Y6ScAlN8 (yttrium scandium aluminum nitride) in R-3m, No. 166, neutral vacancy on the yttrium sublattice (VY) (site 3 of 3), 48-atom cell; HSE (remark: doubtful: the moment doesn't fit the electron count, so bands are partly filled on this k-mesh); calculated maximum gap around the Fermi energy 0.373 eV; calculated HOMO-LUMO gap 0.000 eV; net spin magnetic moment per cell 2 μ_B; maximum site-projected spin moment 0.588 μ_B
MgPd3P (magnesium palladium phosphide) in P-1, No. 2, neutral palladium-on-phosphorus antisite (PdP), 30-atom cell; r2SCAN+rVV10; mean density of states in a window of roughly ±0.4 eV centred on E_F 0.389 states/eV per atom
Li2CrF6 (lithium chromium fluoride) in P42/mnm, No. 136, neutral vacancy on the fluorine sublattice (VF) (site 1 of 2), 36-atom cell; LDA+U; net spin magnetic moment per cell 9 μ_B; maximum site-projected spin moment 2.603 μ_B
Hg2Zn2STe3 in Cm, No. 8, neutral zinc-on-mercury antisite (ZnHg) (next to 2 S and 2 Te), 32-atom cell, from the pure elements; MACE-MPA-0 (machine-learned potential); defect formation enthalpy ΔH_f -0.73 eV
La-Ir-Pd compound La2IrPd in Amm2, No. 38, (010) facet, 7.9 Å film; optB88-vdW (remark: doubtful: it includes the strain energy of another functional's geometry); E_surf 1.39 J m⁻²
Na2Li2RuO4 (sodium lithium ruthenium oxide) in C2/m, No. 12, platinum substitutional on lithium (PtLi), 1 in 6; HSE (remark: not the ground state; doubtful); calculated maximum gap around the Fermi energy 0.922 eV
TaNb4Ru5 in P4/m, (110) surface, 10.1 Å film; r²SCAN; calculated VBM–CBM gap 0.00 eV
CuPS in Pnma, No. 62, tellurium substitutional on phosphorus (TeP), 1 in 8; r²SCAN; lattice parameter along the a axis 11.15 Å; cell length b 3.738 Å; c lattice constant 5.189 Å; avg. dopant–NN distance (4 neighbors) 2.549 Å; ΔV_atom/V_atom 4.226 %
B19 MoRh in Pmma, (001) surface, 4.8 Å film; HSE; WF 5.06 eV
InSn2Te3 (indium tin telluride) in P-3m1, No. 164; r²SCAN; mean density of states in a window of roughly ±0.2 eV centred on E_F 0.357 states/eV per atom
SiCl2 in Pnma, No. 62, bismuth substitutional on silicon (BiSi), 1 in 8; DFT-LDA (remark: doubtful); net spin magnetic moment per cell 0.006 μ_B; maximum site-projected spin moment 0.001 μ_B
RbNaO (rubidium sodium oxide) in P4/nmm, No. 129, neutral vacancy on the sodium sublattice (VNa), 24-atom cell, from the pure elements; PBEsol+D3(BJ) (remark: doubtful: it includes the strain energy of another functional's geometry); defect formation enthalpy ΔH_f 2.63 eV